First-principles data

Ni6HgIn in #187, (10-10) slab by r2SCAN meta-GGA -> r²SCAN adsorption energy E_ads of molecularly adsorbed CO2 -0.22 eV
NaNi6In13 in #119, (1 1 2) slab by r2SCAN meta-GGA -> r²SCAN adsorption energy E_ads of molecularly adsorbed CO2 -0.47 eV
Mg2Cr8Pd9Pt4Ag in #123, (0 0 1) slab by r2SCAN meta-GGA -> r²SCAN adsorption energy E_ads of molecularly adsorbed CO2 -0.90 eV
Ni3SnBi in Pnma, (001) surface by r2SCAN meta-GGA -> r²SCAN adsorption energy E_ads of molecularly adsorbed CO2 -0.12 eV